Simulation summary

surface reaction CHNH* → CNH* + H* on the Ni-terminated δ-Ni2Si(100) surface (axes b < a < c) by rev-vdW-DF2 (remark: this method missed its lab check) => activation energy from the adsorbed reactant 1.02 eV
BH3* → BH2* + H* on Mo(110) precovered with 8.9 Cl/nm², supercell area of 1.12 nm² by r²SCAN+rVV10//rev-vdW-DF2 (remark: the same calculation in rev-vdW-DF2 missed its lab check on clean surfaces' barriers; the layer rearranges into a higher form than its reference, and a lower one may exist) => activation energy from the adsorbed reactant 0.37 eV, transition-state energy relative to the separately adsorbed products 0.67 eV
the reaction Rh(CH3C(O)CHC(CH2)O)* → Rh* + CH3C(O)CHC(CH2)O* on Rh(111) by r²SCAN+rVV10//rev-vdW-DF2 (remark: the same calculation in rev-vdW-DF2 missed its lab check; the slab's lower magnetic state isn't used) => activation energy from the adsorbed reactant 0.68 eV
transfer of one hydrogen atom from adsorbed MoO2(NH3)Cl to the Mo/N-terminated β-Mo2N(001) surface to leave adsorbed MoO2(NH2)Cl by optB88-vdW//rev-vdW-DF2 (remark: the same calculation in rev-vdW-DF2 missed its lab check) => activation energy from the adsorbed reactant 0.56 eV
the reaction Al(C2H5)(CH3O)* → Al(CH3O)* + C2H5* on Al-terminated Al3Ta(110) by rev-vdW-DF2 (remark: this method missed its lab check) => activation energy from the adsorbed reactant 0.98 eV
CHCHCHC* → CHCHC* + CH* on Al-terminated θ-CuAl2(001) by RPBE//rev-vdW-DF2 => activation energy from the adsorbed reactant 1.22 eV
BCl(a) → B(a) + Cl(a) dissociation step on the Ni(111) facet by optB88-vdW//rev-vdW-DF2 (remark: the same calculation in rev-vdW-DF2 missed its lab check) => activation energy from the adsorbed reactant 1.27 eV
the reaction Al(C2H5)F2* → Al(C2H5)F* + F* on Al-terminated γ-TiAl(110) by RPBE//rev-vdW-DF2 => activation energy from the adsorbed reactant 0.57 eV, saddle-point energy with respect to the gaseous reactant -0.68 eV